Formula, Space group, Method, Volume per atom [Å^3/atom]
Ag2HfWO6, R-3, TPSSh, 12
TiCuSiP, P4/nmm, DFT-r2SCAN, 14